Computed values

monoclinic HfO2, defect pair of a Ba substitutional on Hf and a Zr substitutional on Hf (Ba_Hf–Zr_Hf), charge -1, spin 1/2, about C1 symmetry, nucleus: Hf with 7 O at 2.04 to 2.21 Å, 2.16 Å from the atom with the most spin by DD-PBE0 on HSE06 geometries (remark: this charge is never the stable one) -> net spin on the atom (in its Voronoi cell) -0.006 electrons